Simulation summary

Sr2RuO2S2 (space group I4/mmm), +0.75% biaxial strain parallel to (110) / CHGNet 0.3.0 (machine-learned potential) / elastic strain energy: 0.706 meV per atom / average in-plane stress (tensile positive): 0.810 GPa
B4 MgO, -3% biaxial strain parallel to (11-20) / rigid-ion Morse (force field) / elastic strain energy: 5.085 meV per atom / average in-plane stress (tensile positive): -1.795 GPa